Calculated properties

r2SCAN meta-GGA gives Al₃CuCo₃ in R3m ([0001] axis strained uniaxially by -1.5%) (remark: doubtful) an average volume per atom of 12.4 Å³ per atom. HSEsol predicts that TaY₃O₇ in Cmcm ((010)-plane biaxial strain: -3%) has a computed band gap of 4.84 eV. PBEsol+DMFT predicts that CoCu in Pm-3m has a largest long-lived d-shell local moment in the paramagnetic state of 1.143 Bohr magnetons, a largest instantaneous d-shell magnetic moment of 1.673 Bohr magnetons and a ratio of the quasiparticle effective mass to the band mass of 3.098. vdW-DF2 gives Al4Zr2C5 in R-3m an electronic density of states near the Fermi level (within about 0.4 eV) of 0.164 states/eV per atom. revTPSS gives Ag5SbO4S in P4/nmm an electronic density of states near the Fermi level (within about 0.4 eV) of 0.140 states/eV per atom. PET-OMat-S (machine-learned potential) predicts that Co₇Al₂Ru₃ in P3m1 has an average volume per atom of 12.1 Å³ per atom. DFT-LDA predicts that NiRu₂Mo in P4/mmm (remark: without LO-TO splitting) has a highest Γ-point phonon frequency of 223 cm⁻¹. HSE06+D3(BJ) gives NdOAt in P4/nmm a max. atomic spin moment ms of 2.837 Bohr magnetons. WC gives BiMg₂I in P4/mmm an average volume per atom of 28.7 Å³ per atom. HSE06 hybrid DFT gives Au6In2Sn in C2/m a formation energy per atom of -0.12 eV per atom. HSE06 hybrid DFT gives Al₅AgCu₄ in P4/mmm ([110] axis strained uniaxially by -2.4%) an average volume per atom of 14.0 Å³ per atom. AM05 gives AlBaBr₆ in Fm3̄m an electronic density of states near the Fermi level (within about 0.2 eV) of 1.307 states/eV per atom, an elastic constant C11 of 51.09 GPa, an elastic constant C12 of 4.56 GPa and an elastic constant C44 of -1.82 GPa. DFT (PBEsol) gives CdZnNi₂Mg₄Ba₂ in P4mm a minimum optical phonon frequency ω_min at the Γ point (imaginary modes negative) of 26.93 cm⁻¹. DFT (PBEsol) predicts that Sn₃TiS₇Se in R3m ([0001] axis strained uniaxially by -1%) (remark: doubtful: the gap is so narrow that the bands may be inverted) has an effective mass of electrons of 0.65 m_e. HSE06 hybrid DFT gives PtLaSbO₆ in P312 ((101̄0)-plane biaxial strain: -2.4%) a c of 5.076 Å, a volumetric mass density of 7.543 g/cc, a mean nearest-neighbour distance of 2.032 Å, a minimum first-shell distance around Pt of 1.996 Å, a maximum first-shell Pt–neighbour separation r_max of 2.008 Å and an εzz (z normal to the (101̄0) plane) of 2.320 %. N12 gives 8H-ZnS in P63mc (+2.4% biaxial strain in the (11-20) plane, other dimensions held) an effective mass of electrons of 0.19 m_e. In experiments on unstrained ZnS (phase not stated), the electron mass is 0.27 m_e. mBJ gives SnRaLiNaTe₄ in I4̄ an effective mass of electrons of 0.51 m_e. evGW@r²SCAN gives PtSeO4 in Cmcm (on the lattice of NiSeO4) a computed band gap of 1.77 eV. TM predicts that CaC₄O₄ in I4₁/amd ([100] axis strained uniaxially by +1.6%) has an effective mass of electrons of 2.23 m_e. DFT (PBEsol) gives ScAuAl in P-62c (-1.6% biaxial strain in the (10-10) plane) a volumetric mass density of 8.363 g/cc, a mean nearest-neighbour distance of 2.677 Å and an εzz (z normal to the (101̄0) plane) of 1.492 %. r2SCAN meta-GGA predicts that SnZnAl₂N₄ in Pm (lattice parameters set to Sc₂ZnSnN₄ values) has a computed band gap of 0.89 eV. r2SCAN meta-GGA predicts that ZrNbCu2Sn4 in Cm has an electronic density of states near the Fermi level (within about 0.4 eV) of 0.309 states/eV per atom and a total energy with respect to the P4mm-ordered phase of -1.501 meV/atom. MACE-MPA-0 (machine-learned potential) predicts that ZnRh₅Ni₄ in P4/mmm has an average volume per atom of 13.0 Å³ per atom. optPBE-vdW gives CaIn2Sb in P4/mmm an average volume per atom of 28.4 Å³ per atom. r2SCAN meta-GGA gives AlIn₅P₃Sb₃ in Amm2 ([010] axis strained uniaxially by +0.8%) a lattice parameter a of 17.97 Å, a lattice parameter b of 5.685 Å, a c of 5.724 Å, a volumetric mass density of 6.017 g/cc, a mean nearest-neighbour distance of 2.708 Å and a minimum first-shell distance around P of 2.563 Å. DFT (PBEsol) gives FeCaTeO₆ in P312 (parallel magnetic moments) a computed band gap of 0.00 eV. HSE06 hybrid DFT predicts that PtRu₅CoW₅ in Imm2 (lattice parameters set to Nb₅CoRu₅Pt values) has a computed band gap of 0.00 eV. r²SCAN+D3(BJ) gives C12H12N2Te2 in P-1 a maximum first-shell N–neighbour separation r_max of 1.338 Å. HSE06+D3 predicts that NbSCl2 in C2 has an average volume per atom of 23.8 Å³ per atom. DFT (PBEsol) predicts that ScTlCs₂Cl₆ in P4/mmm has an average volume per atom of 32.4 Å³ per atom. HSE06 hybrid DFT gives Hg₅Mg₃S₈ in R3m (at a pressure of 3 GPa) a computed band gap of 1.38 eV. MS-B86bl gives ErHf2Ga4 in I4/mmm (remark: doubtful) an electronic density of states near the Fermi level (within about 0.2 eV) of 1.158 states/eV per atom and an electron spin polarization in an energy window around EF of -42.24 %.